Simulation summary

DFT (LDA) predicts that orthorhombic CuIn5Ni2 (Imm2) has a ΔHf of 0.04 eV/atom.
TM predicts that monoclinic ClMoO3Rb (P2_1/m) (remark: doubtful: it includes the strain energy of another functional's geometry) has a ΔHf of -1.82 eV/atom.
MACE-MPA-0 (machine-learned potential) gives Cu2In (I4/mmm) a ΔHf of 0.04 eV/atom. Measurements on Cu2In (η, P63/mmc) find a formation enthalpy of -24 kJ/mol.
MACE-MPA-0 (machine-learned potential) gives orthorhombic Co2ErZr (Amm2) a ΔHf of -0.24 eV/atom.